DFT results

We ran PBEsol on HSE06 geometries on a Si dangling bond (backed by three C) with added F (charge 0; 0.2 Å into the 4H-SiC from the interface; nearest its centre are F at 0.8 Å, Si at 0.8 Å and C at 2.2 Å) in a stack of SiO2 on 4H-SiC(11-20) (remark: atoms' shifts narrowly missed their lab check; one small model of the interface) and found that its C 1s ΔBE due to the defect (initial state, single atom, r = 3.0 Å from the defect centre) is 0.00 eV, its defect-induced chemical shift of the oxygen 1s binding energy (initial state, one atom, lower-valued of 2 environments at 3.1 Å from the defect centre) is -0.11 eV, its initial-state O 1s BE shift due to the defect for the atom with the higher of 2 distinct values 3.1 Å from its center is -0.05 eV, its average initial-state Si 2p BE shift due to the defect for 2 atoms 3.2 Å from its center is 0.03 eV, its C 1s ΔBE due to the defect (initial state, single atom, r = 3.2 Å from the defect centre) is -0.03 eV and its O 1s ΔBE due to the defect (initial state, single atom, r = 3.5 Å from the defect centre) is -0.01 eV.